the gas-phase reaction CrCp2 + NH3 → CrCp(NH2) + CpH was studied in ωB97M-V//PBE0-D3(BJ) (remark: not checked against measurements; a ground state's spin is unsure), where its Gibbs energy of reaction at 500 K and 1 bar equals 88 kJ/mol and its Gibbs energy of reaction at 700 K and 1 bar equals 74 kJ/mol.

the gas-phase reaction Ti(C5Me5)(OMe)3 + SiH4 → Ti(C5Me5)H(OMe)2 + SiH3(OMe) was studied in ωB97M-V//PBE0-D3(BJ) (remark: not checked against measurements), where its Gibbs energy of reaction at 500 K and 1 bar equals 25 kJ/mol and its Gibbs energy of reaction at 700 K and 1 bar equals 18 kJ/mol.

the gas-phase reaction Ru(CO)4(NMe3) → Ru(CO)4 + NMe3 was studied in ωB97M-V//PBE0-D3(BJ) (remark: this method missed its lab check), where its Gibbs energy of reaction at 500 K and 1 bar equals 7 kJ/mol.

Within ωB97M-V//PBE0-D3(BJ), the gas-phase reaction ZrCl3(NHEt) → ZrCl3(NH2) + C2H4 (remark: not checked against measurements) is found to have a Gibbs energy of reaction at 500 K and 1 bar of -9 kJ/mol.